crystal; space group; case; method; remark; result
Sc4Se3Te3; R-3m; -; r2SCAN+D3(BJ); -; formation energy -1.65 eV per atom
IrRu4Ni3; P2/m; -; PBEsol; -; formation energy 0.13 eV per atom
chalcostibite copper antimony disulfide; Pnma; uniaxial [010] strain of -1.2%; r2SCAN; -; "energy relative to the unstrained cell 0.811 meV/atom; uniaxial stress, positive in tension -1.000 GPa"
C12H14N4O6Zn; P-1; at 1 GPa; HSE06+D3(BJ); doubtful; hole mass (harmonic mean over directions) 3.554 m_e
alpha-CO; P213; -1.2% uniaxial strain along [001]; r2SCAN+D3(BJ); -; "median energy of the optical transitions 10.90 eV; energy relative to the unstrained cell 0.002 meV/atom; uniaxial stress, positive in tension -0.001 GPa"
AuSb3O6; P2/m; at 5 GPa; PBEsol; -; calculated band gap 0.44 eV
K2Sc2As2O; I4/mmm; -; LDA; doubtful: it includes the strain energy of another functional's geometry; formation energy -1.74 eV per atom
Rb3MnO4; I-42m; lattice fixed to that of K3MnO4; TM; -; net magnetic moment 0.25 μB per atom